Within transition-state theory on r2SCAN+rVV10, the reaction [C4H9S]* + HfCp2Me2 → Me* + [C4H9S]Hf(C5H5)2Me (HfCp2Me2 = bis(cyclopentadienyl)dimethylhafnium) at a full inhibitor layer of butanethiol (bound by BuSH → C4H9S* + ½ H2; 6.1 per nm²), less one molecule per cell, on bare Cu(111) (1.48 nm² cell, gas at 10 Pa) (remark: not checked against measurements; a structure isn't fully relaxed; from a constrained structure, not a true saddle; the final products' energy is unknown; with estimated vibrations) is found to have a log10 of the net turnover frequency in s⁻¹ at 150 °C, neglecting competing reactions of -39.8, a log10 of the net turnover frequency in s⁻¹ at 250 °C, neglecting competing reactions of -32.6 and a log10 of the net turnover frequency in s⁻¹ at 350 °C, neglecting competing reactions of -27.7.
The reaction Mo(cht)(CO)2* + H2 → Mo(cht)(CO)(H2)* + CO (with further changes of bonds) on amorphous HfO2 at an OH density of 6.7 per nm² with adsorbed Mo(cht)(CO)2*, formed by loss of CO from Mo(cht)(CO)3 (1.19 nm² cell, gas at 10 Pa) was studied in transition-state theory on r2SCAN+rVV10 (remark: not checked against measurements; a higher saddle may lie on the way; a lower path may exist; one patch of a glass that a learned potential made; other bonds change too; the precursor's own reaction is doubtful; the reference surface relaxed to a lower form; the surface rearranged as it relaxed; with estimated vibrations), where its log10 of the net turnover frequency in s⁻¹ at 150 °C, neglecting competing reactions equals -28.3, its log10 of the net turnover frequency in s⁻¹ at 250 °C, neglecting competing reactions equals -22.3, its log10 of the net turnover frequency in s⁻¹ at 350 °C, neglecting competing reactions equals -18.2 and its log10 of the net turnover frequency in s⁻¹ at 450 °C, neglecting competing reactions equals -15.3.
Within transition-state theory on rev-vdW-DF2//r2SCAN+rVV10, the reaction C2H3O2* → C2H3O* + O* at a full inhibitor layer of acetic acid (bound by AcOH → C2H3O2* + ½ H2; 7.4 per nm²) on bare W(110) (1.48 nm² cell) (remark: r2SCAN+rVV10 missed its lab check on layers' densities and losses; faster ways of decomposing weren't searched; the loss may only thin the layer; the product can fall back, so it assumes a further step that takes 1 s; the products may lie far above their lowest places; with estimated vibrations) is found to have a log10 of the net turnover frequency in s⁻¹ at 150 °C, neglecting competing reactions of -22.2, a log10 of the net turnover frequency in s⁻¹ at 250 °C, neglecting competing reactions of -18.0, a log10 of the net turnover frequency in s⁻¹ at 350 °C, neglecting competing reactions of -15.2 and a log10 of the net turnover frequency in s⁻¹ at 450 °C, neglecting competing reactions of -13.1.
Within transition-state theory on rev-vdW-DF2//r2SCAN+rVV10, the reaction [C2H5O]* + Ru(EtCp)(dmpd) → dmpd* + [C2H5O]Ru(EtCp) (Ru(EtCp)(dmpd) = (2,4-dimethylpentadienyl)(ethylcyclopentadienyl)ruthenium) at a full inhibitor layer of ethanol (bound by EtOH → C2H5O* + ½ H2; 5.7 per nm²) on clean (0001) surface of ruthenium (1.57 nm² cell, gas at 10 Pa) (remark: not checked against measurements; a higher saddle may lie on the way; an inhibitor lifts off the surface, over an unknown barrier; from a constrained structure, not a true saddle; the separated products may be too high; with estimated vibrations) is found to have a log10 of the net turnover frequency in s⁻¹ at 150 °C, neglecting competing reactions of -34.2, a log10 of the net turnover frequency in s⁻¹ at 250 °C, neglecting competing reactions of -27.2 and a log10 of the net turnover frequency in s⁻¹ at 350 °C, neglecting competing reactions of -22.5.
The reaction C2H5O* + H2O → EtOH + OH* at a full inhibitor layer of ethanol (bound by EtOH + OH* → C2H5O* + H2O; 4.7 per nm²) on amorphous Ta2O5 with 4.7×10¹⁴ OH/cm² (1.27 nm² cell, gas at 10 Pa) was studied in transition-state theory on r2SCAN+rVV10 (remark: this method missed its lab check on layers' densities and losses; one patch of a glass that a learned potential made; the loss may only thin the layer; the slab has a lower form), where its log10 of the net turnover frequency in s⁻¹ at 150 °C, neglecting competing reactions equals 1.2, its log10 of the net turnover frequency in s⁻¹ at 250 °C, neglecting competing reactions equals 1.2, its log10 of the net turnover frequency in s⁻¹ at 350 °C, neglecting competing reactions equals 1.1 and its log10 of the net turnover frequency in s⁻¹ at 450 °C, neglecting competing reactions equals 1.1.
The reaction Ru(cymene)(chd·H)* + H2 → RuH(cymene)(chd·H)* + H* (with that H on an atom that held the fragment) on β-Si3N4(0001) with 6.0 OH and 6.0 NH per nm², carrying the product of O-H* + Ru(cymene)(chd) → O-Ru(cymene)(chd·H)* (1.50 nm² cell, gas at 10 Pa) was studied in transition-state theory on rev-vdW-DF2//r2SCAN+rVV10 (remark: not checked against measurements; a by-product's leaving isn't counted; a lower path may exist; a product has no bond to the surface, and might desorb; other bonds change too; the product can fall back, so it assumes a further step that takes 1 s; the slab has a lower form; with estimated vibrations), where its log10 of the net turnover frequency in s⁻¹ at 150 °C, neglecting competing reactions equals -7.6, its log10 of the net turnover frequency in s⁻¹ at 250 °C, neglecting competing reactions equals -5.5, its log10 of the net turnover frequency in s⁻¹ at 350 °C, neglecting competing reactions equals -5.7 and its log10 of the net turnover frequency in s⁻¹ at 450 °C, neglecting competing reactions equals -6.2.
Within transition-state theory on HSE06-D3(BJ)//r2SCAN+rVV10, the reaction Ru(dmbd)(CO)3 → Ru(dmbd)(CO)2* + CO (Ru(dmbd)(CO)3 = tricarbonyl(2,3-dimethylbutadiene)ruthenium) on dimerized Si(100)-(2×1) slab bearing one OH per dimer along one side of the row and one H per dimer along the other (1.18 nm² cell, gas at 10 Pa) (remark: r2SCAN+rVV10 missed its lab check on sticking probabilities; with estimated vibrations) is found to have a log10 of the net turnover frequency in s⁻¹ at 150 °C, neglecting competing reactions of -14.1, a log10 of the net turnover frequency in s⁻¹ at 250 °C, neglecting competing reactions of -11.6, a log10 of the net turnover frequency in s⁻¹ at 350 °C, neglecting competing reactions of -9.9 and a log10 of the net turnover frequency in s⁻¹ at 450 °C, neglecting competing reactions of -8.6.
The reaction MoCl5 → MoCl4* + Cl* at a full inhibitor layer of butylphosphonic acid (bound by BuPO3H2 → PC4H10O3* + ½ H2; 5.2 per nm²), less one molecule per cell, on bare cubic TaN(100), distorted (1.54 nm² cell, gas at 10 Pa) was studied in transition-state theory on r2SCAN+rVV10 (remark: not checked against measurements; each molecule is taken to wait as the bound ion; from a constrained structure, not a true saddle; the adsorbed precursor is ionized, so this holds only at about one per cell; the ideal slab's distortion is peculiar to this cell; the product can fall back, so it assumes a further step that takes 1 s; the reference layer relaxed to a lower form; the top may be a constrained point on the way into the layer; with estimated vibrations), where its log10 of the net turnover frequency in s⁻¹ at 250 °C, neglecting competing reactions equals 1.4, its log10 of the net turnover frequency in s⁻¹ at 400 °C, neglecting competing reactions equals 0.5 and its log10 of the net turnover frequency in s⁻¹ at 550 °C, neglecting competing reactions equals -0.1.